Computed values

r2SCAN + spin-orbit coupling predicts that orthorhombic O4 Pt1 Sr2 in Pbam has a spin-orbit-induced spin splitting in the valence band of 0.00 meV, a k-linear spin-splitting coefficient of the valence band of 0.00 eV Å, a SOC-induced conduction-band spin splitting of 0.00 meV and a spin-splitting coefficient αCB of 0.00 eV Å.
r2SCAN + spin-orbit coupling predicts that NaNbSeS in P63mc has a spin-orbit-induced spin splitting in the valence band of 0.00 meV and a SOC-induced conduction-band spin splitting of 13 meV.
r2SCAN + spin-orbit coupling predicts that monoclinic Ba1 F5 La1 in C2/c has a spin-orbit-induced spin splitting in the valence band of 0.00 meV, a k-linear spin-splitting coefficient of the valence band of 0.00 eV Å, a SOC-induced conduction-band spin splitting of 0.00 meV and a spin-splitting coefficient αCB of 0.00 eV Å.
r2SCAN + spin-orbit coupling predicts that CaHgBr2 in R-3m has a spin-orbit-induced spin splitting in the valence band of 0.00 meV, a k-linear spin-splitting coefficient of the valence band of 0.00 eV Å, a SOC-induced conduction-band spin splitting of 0.00 meV and a spin-splitting coefficient αCB of 0.00 eV Å.
r2SCAN + spin-orbit coupling gives rhombohedral Al2 Mg1 S2 Se2 in R-3m a spin-orbit-induced spin splitting in the valence band of 0.00 meV, a k-linear spin-splitting coefficient of the valence band of 0.00 eV Å, a SOC-induced conduction-band spin splitting of 0.00 meV and a spin-splitting coefficient αCB of 0.00 eV Å.
r2SCAN + spin-orbit coupling gives monoclinic At1 Br1 Ca1 in C2/m a spin-orbit-induced spin splitting in the valence band of 0.00 meV, a k-linear spin-splitting coefficient of the valence band of 0.00 eV Å, a SOC-induced conduction-band spin splitting of 0.00 meV and a spin-splitting coefficient αCB of 0.00 eV Å.
r2SCAN + spin-orbit coupling gives RbAgS in Cmcm a spin-orbit-induced spin splitting in the valence band of 0.00 meV, a k-linear spin-splitting coefficient of the valence band of 0.00 eV Å, a SOC-induced conduction-band spin splitting of 0.00 meV and a spin-splitting coefficient αCB of 0.00 eV Å.
r2SCAN + spin-orbit coupling gives hexagonal Cs1 In1 Se4 Y2 in P-6m2 a spin-orbit-induced spin splitting in the valence band of 0.00 meV and a SOC-induced conduction-band spin splitting of 0.00 meV.
r2SCAN + spin-orbit coupling predicts that orthorhombic C7H6AgNO2 in Pna21 has a spin-orbit-induced spin splitting in the valence band of 0.00 meV and a SOC-induced conduction-band spin splitting of 1 meV.
r2SCAN + spin-orbit coupling predicts that hexagonal Al3 C3 Sc1 in P63/mmc has a spin-orbit-induced spin splitting in the valence band of 0.00 meV, a k-linear spin-splitting coefficient of the valence band of 0.00 eV Å, a SOC-induced conduction-band spin splitting of 0.00 meV and a spin-splitting coefficient αCB of 0.00 eV Å.
r2SCAN + spin-orbit coupling gives monoclinic Cd4 K1 O12 V3 in Cc a spin-orbit-induced spin splitting in the valence band of 2 meV and a SOC-induced conduction-band spin splitting of 0.00 meV.
r2SCAN + spin-orbit coupling predicts that NaMgIrH6 in P-43m has a spin-orbit-induced spin splitting in the valence band of 18 meV, a spin-orbit split-off energy of the conduction band of 0.002 eV and a SOC-induced conduction-band spin splitting of 0.00 meV.
r2SCAN + spin-orbit coupling gives trigonal Na1 O6 Se2 Tl3 in P-3m1 a spin-orbit-induced spin splitting in the valence band of 0.00 meV, a k-linear spin-splitting coefficient of the valence band of 0.00 eV Å, a SOC-induced conduction-band spin splitting of 0.00 meV and a spin-splitting coefficient αCB of 0.00 eV Å.
r2SCAN + spin-orbit coupling predicts that La3Mg2TaO9 in P21/c has a spin-orbit-induced spin splitting in the valence band of 0.00 meV, a k-linear spin-splitting coefficient of the valence band of 0.00 eV Å, a SOC-induced conduction-band spin splitting of 0.00 meV and a spin-splitting coefficient αCB of 0.00 eV Å.
r2SCAN + spin-orbit coupling gives blödite-type Na2Zn(SO4)2·4H2O a spin-orbit-induced spin splitting in the valence band of 0.00 meV, a k-linear spin-splitting coefficient of the valence band of 0.00 eV Å, a SOC-induced conduction-band spin splitting of 0.00 meV and a spin-splitting coefficient αCB of 0.00 eV Å.
r2SCAN + spin-orbit coupling gives tetragonal Ag2 As1 Cs1 O4 in I-42m a spin-orbit-induced spin splitting in the valence band of 0.00 meV and a SOC-induced conduction-band spin splitting of 0.00 meV.
r2SCAN + spin-orbit coupling gives trigonal F6 Ge1 Tl2 in P-3m1 a spin-orbit-induced spin splitting in the valence band of 0.00 meV, a k-linear spin-splitting coefficient of the valence band of 0.00 eV Å, a SOC-induced conduction-band spin splitting of 0.00 meV and a spin-splitting coefficient αCB of 0.00 eV Å.
r2SCAN + spin-orbit coupling gives tetragonal Ba1 Li2 O7 Pa2 in I4/mmm a spin-orbit-induced spin splitting in the valence band of 0.00 meV, a k-linear spin-splitting coefficient of the valence band of 0.00 eV Å, a SOC-induced conduction-band spin splitting of 0.00 meV and a spin-splitting coefficient αCB of 0.00 eV Å.
r2SCAN + spin-orbit coupling gives monoclinic As1 Cl3 F6 in P21/c a spin-orbit-induced spin splitting in the valence band of 0.00 meV, a k-linear spin-splitting coefficient of the valence band of 0.00 eV Å, a SOC-induced conduction-band spin splitting of 0.00 meV and a spin-splitting coefficient αCB of 0.00 eV Å.
r2SCAN + spin-orbit coupling gives trigonal Cs1 H6 Ir1 Zn1 in P312 a spin-orbit-induced spin splitting in the valence band of 170 meV, a k-linear spin-splitting coefficient of the valence band of 0.59 eV Å and a SOC-induced conduction-band spin splitting of 49 meV.
r2SCAN + spin-orbit coupling predicts that triclinic C15H18N2O3 in P-1 has a spin-orbit-induced spin splitting in the valence band of 0.00 meV, a k-linear spin-splitting coefficient of the valence band of 0.00 eV Å, a SOC-induced conduction-band spin splitting of 0.00 meV and a spin-splitting coefficient αCB of 0.00 eV Å.
r2SCAN + spin-orbit coupling gives monoclinic O8 Pt1 S2 Sr1 in C2/m a spin-orbit-induced spin splitting in the valence band of 0.00 meV, a k-linear spin-splitting coefficient of the valence band of 0.00 eV Å, a SOC-induced conduction-band spin splitting of 0.00 meV and a spin-splitting coefficient αCB of 0.00 eV Å.
r2SCAN + spin-orbit coupling predicts that LiNb3O8 in P21/c has a spin-orbit-induced spin splitting in the valence band of 0.00 meV, a k-linear spin-splitting coefficient of the valence band of 0.00 eV Å, a SOC-induced conduction-band spin splitting of 0.00 meV and a spin-splitting coefficient αCB of 0.00 eV Å.
r2SCAN + spin-orbit coupling gives rhombohedral Cd1 Cl6 K4 in R-3c a spin-orbit-induced spin splitting in the valence band of 0.00 meV, a k-linear spin-splitting coefficient of the valence band of 0.00 eV Å, a SOC-induced conduction-band spin splitting of 0.00 meV and a spin-splitting coefficient αCB of 0.00 eV Å.
r2SCAN + spin-orbit coupling predicts that monoclinic C14H18N4O2S2Si in C2 has a spin-orbit-induced spin splitting in the valence band of 2 meV and a SOC-induced conduction-band spin splitting of 0.00 meV.
r2SCAN + spin-orbit coupling gives NaGaSbH in P3m1 a spin-orbit-induced spin splitting in the valence band of 0.00 meV and a SOC-induced conduction-band spin splitting of 12 meV.
r2SCAN + spin-orbit coupling gives monoclinic Ca2 O7 Ta2 in C2/m a spin-orbit-induced spin splitting in the valence band of 0.00 meV, a k-linear spin-splitting coefficient of the valence band of 0.00 eV Å, a SOC-induced conduction-band spin splitting of 0.00 meV and a spin-splitting coefficient αCB of 0.00 eV Å.
r2SCAN + spin-orbit coupling gives orthorhombic Se5 Y2 Zr1 in Pnma a spin-orbit-induced spin splitting in the valence band of 0.00 meV, a k-linear spin-splitting coefficient of the valence band of 0.00 eV Å, a SOC-induced conduction-band spin splitting of 0.00 meV and a spin-splitting coefficient αCB of 0.00 eV Å.
r2SCAN + spin-orbit coupling gives Tl4ZrS4 in P-1 a spin-orbit-induced spin splitting in the valence band of 0.00 meV, a k-linear spin-splitting coefficient of the valence band of 0.00 eV Å, a SOC-induced conduction-band spin splitting of 0.00 meV and a spin-splitting coefficient αCB of 0.00 eV Å.
r2SCAN + spin-orbit coupling predicts that hexagonal Ag1 Rb1 Te1 in P63/mmc has a spin-orbit-induced spin splitting in the valence band of 0.00 meV, a k-linear spin-splitting coefficient of the valence band of 0.00 eV Å, a SOC-induced conduction-band spin splitting of 0.00 meV and a spin-splitting coefficient αCB of 0.00 eV Å.
r2SCAN + spin-orbit coupling predicts that HfZrIr2As2 in Pm has a spin-orbit-induced spin splitting in the valence band of 7 meV, a SOC-induced conduction-band spin splitting of 0.00 meV and a spin-splitting coefficient αCB of 0.08 eV Å.
r2SCAN + spin-orbit coupling predicts that triclinic C14H32Br6P2Se in P-1 has a spin-orbit-induced spin splitting in the valence band of 0.00 meV, a k-linear spin-splitting coefficient of the valence band of 0.00 eV Å, a SOC-induced conduction-band spin splitting of 0.00 meV and a spin-splitting coefficient αCB of 0.00 eV Å.